At the RPBE on rescaled r2SCAN geometries level, a free-standing (001) slab, 1.14 nm thick, of tantalum phosphide [No. 109] (8 atomic layers thick, inequivalent surfaces, Ta-terminated top covered by an ordered oxygen overlayer at 9 atoms nm⁻², T = 300 K, current ∥ the less conductive in-plane ⟨100⟩ axis) (remark: not checked against measurements; for the clean film: functionals differ widely on its moments) shows a ballistic conductance relative to the clean film along the same crystal direction of 0.611.
According to r2SCAN on HSE06 geometries, titanium incorporated on the hafnium sublattice neighboring zirconium incorporated on the hafnium sublattice (Ti(Hf)–Zr(Hf)) in baddeleyite-type hafnia (charge +1, spin 1/2, about C1 symmetry, nucleus: Ti with 7 O at 1.88 to 2.24 Å, part of the defect, 2.06 Å from the atom with the most spin) (remark: transition-metal guests' couplings missed their lab check; the orbital term is left out, and may be large; in a test radical the isotropic part was over 25% off the all-electron value) has an A_dip(⁴⁷Ti) (A∥ = A_iso + 2A_dip) of -0.27 MHz.
According to HSE06 on r2SCAN geometries, an O atom (bonded to 3 Ga; 3.68 Å from the defect) at an O vacancy with two H 4.2 and 7.2 Å away (charge +2; as one H on metal and a hydroxyl; the missing O was bonded to 3 Ga; the metals nearest to the vacant site are Ga at 1.9 Å, Ga at 2.2 Å, Ga at 2.3 Å, Ga at 3.0 Å and Ga at 3.0 Å) in amorphous indium-gallium oxide (1:5 In:Ga) (remark: such values missed their lab check; a learned potential made the glass) has a nuclear quadrupole coupling constant C_Q of ¹⁷O of 4.22 MHz.
According to r²SCAN, Y_Al point defect in a-Al₂O₃ sandwiched by Ru(0001) contacts (2.4 Å from the outermost atomic plane of the electrode at interface 1, coordinated by 3 O and 2 Ru, 10.5×10¹³ cm⁻²) (remark: one site in one model; only its sign was checked against measurements) has an electron barrier shift (positive for an increase in effective work function) of -0.02 eV.
According to r2SCAN-D4//ωB97X-D3(BJ), the product complex of the gas-phase oxygen transfer Mo(CH2CHCHCH2)2 + N2O → MoO(CH2CHCHCH2)2 + N2 (triplet state) (remark: not checked against measurements) has a ΔH(298 K) relative to separated reactants of -279.3 kJ/mol.
According to r2SCAN+rVV10, an unsupported 2-cation-layer Hf₀.₅Zr₀.₅O₂ (001) slab cleaved from the tetragonal P42/nmc phase (2 H₂O adsorbed on each side of the slab per 26 Å² cell, Hf and Zr on alternating planes, indexed to a 3.6 × 3.6 × 5.2 Å bulk cell) (remark: not checked against measurements; it may have no barrier to the lower form; sensitive to the arrangement of H; only metastable) has an average bond length in cation layer 1 from the surface with the higher vacuum level of 2.180 angstrom and an average bond length in cation layer 2 from the surface with the higher vacuum level of 2.162 angstrom.
According to PBEsol (partly with r2SCAN force constants) + T-matrix and Boltzmann transport, lead incorporated on the silicon sublattice (Pb(Si)) in beta-silicon nitride (charge state 0, defect concentration 1×10²⁰ cm⁻³, orientational average) (remark: the same calculation in r2SCAN missed its lab check; this method makes the pure crystal's conductivity far too high) has a lattice thermal conductivity κL at 300 K for a boundary mean free path of 20 nm of 15.4 W m-1 K-1, a lattice thermal conductivity κL at 300 K for a boundary mean free path of 100 nm of 25.7 W m-1 K-1 and a lattice thermal conductivity κL at 300 K for a boundary mean free path of 1000 nm of 34.1 W m-1 K-1.
At the BEEF-vdW on rev-vdW-DF2 geometries level, an ordered monolayer of the alcohol C10H5F17O (R-OH → RO* + H*, R = 1H,1H,2H,2H-perfluorodecyl, H* on a surface anion) on unfunctionalized AlN(10-10) (remark: not checked against measurements; a small difference, which magnifies errors) shows an incremental reaction energy per added molecule (2.16 → 2.59 nm⁻², negative if exothermic) of -4.4 eV and an incremental reaction energy per added molecule (2.59 → 3.24 nm⁻², negative if exothermic) of -4.0 eV.
According to HSE06 on r2SCAN+rVV10 geometries, Ga-doped antipolar orthorhombic Pbca Hf₀.₅Zr₀.₅O₂ with 12.5% Ga on the cation sites and 3.12% charge-compensating O vacancies on the O sites (εxx = εyy = 0% referred to the polar phase's (001) plane, this phase's own lowest-energy orientation, one SQS realization, Hf₁₄Zr₁₄Ga₄O₆₂) (remark: not checked against measurements) has an offset of the highest occupied level from that of the polar Pca2_1 film, aligned at the anions of 0.00 eV and an anion-aligned conduction band edge, with the polar Pca21 film's conduction band edge as zero of 0.01 eV.
At the DD-PBE0 on HSE06 geometries level, Ga on Zr's site next to N on O's site in monoclinic ZrO2 [P21/c] (charge +1, spin 1/2, on the O site with 3 Zr at a mean 2.09 Å, about C1 symmetry, nucleus: Zr with 7 O at 2.01 to 2.38 Å and 1 N at 2.95 Å, 2.95 Å from the atom with the most spin) (remark: this charge is never the stable one; the isotropic part is numerically unsure by about 3 MHz; the isotropic part lacks core polarization) shows an a_iso(⁹¹Zr) of -4.74 MHz.
At the r2SCAN with semicore states level, an O atom (bonded to 2 In and 1 Ga at 1.79 to 2.20 Å) in amorphous In-Ga-Zn-O (In:Ga:Zn = 4:1:1) (quenched structure 7, no defects) (remark: such values missed their lab check; a learned potential made the glass) shows a nuclear quadrupole coupling constant C_Q of ¹⁷O of 3.83 MHz.
At the RPBE//r2SCAN+rVV10 level, the removal of one surface atom as NH3(g) on GaN(10-10):OH,H (one OH per top Ga, one H per top N) + 8.1 HCl nm⁻² (in-plane supercell area: 0.99 nm2) (remark: not checked against measurements; a rebuilt layer, which a real surface needn't reach; an upper bound) shows an E_rem, lowest value among the sites found, any ligands sourced from the surface of 1.95 eV.
According to PBEsol, wurtzite Al₀.₇₅Sc₀.₂₅N doped with O (6.25% of anion sites), charge-compensated by cation vacancies (2.08% of cation sites) (biaxially strained (+1%) (0001) film, single Al₃₅Sc₁₂N₄₅O₃ SQS, coherent polarization reversal through the layered hexagonal phase) (remark: not checked against measurements) has a polarisation switching barrier of 181.0 meV per formula unit and a relative energy of the reversed state (initial state = 0, dopants not redistributed) of 8.9 meV per formula unit.
According to r²SCAN, an O atom (bonded to 2 In and 2 Zn; 2.88 Å from the defect) at an O vacancy holding two H (charge 0; as two H on metals; the missing O was bonded to 3 In and 1 Zn; nearest metals Zn at 2.3 Å, In at 2.3 Å, In at 2.4 Å, In at 2.5 Å and In at 3.0 Å) in amorphous In-Ga-Zn-O (In:Ga:Zn = 1:3:6) (remark: such values missed their lab check; a learned potential made the glass; the sign means little, as η is near 1) has a nuclear quadrupole coupling constant C_Q of ¹⁷O of -1.96 MHz and an EFG asymmetry parameter η of 0.90.
At the r²SCAN level, a substitutional fluorine impurity (F_O) in low-density (5.24 g cm⁻³) amorphous InGaZnO₄ (at the oxygen site bound to zinc at 1.99 and 2.00 Å and to indium at 2.05 and 2.16 Å prior to defect formation) (remark: a learned potential made the glass; not checked against measurements; one site in one model; includes a lasting rearrangement of the glass) shows a Fermi level, counted upwards from the conduction band minimum, at which the ion takes two electrons and parts into a neutral O vacancy and a distant ion (charge +1) of 0.89 eV.
According to rev-vdW-DF2, an ordered monolayer of the alcohol C12H26O (R-OH → RO* + ½ H2, R = dodecyl) on clean Al(111) (areal density 3.63 nm⁻², 1-molecule supercell) (remark: this kind of calculation missed its lab check) has a monolayer thickness d between the uppermost atoms of the uncoated substrate and of the molecules, neglecting H of 12.1 angstrom.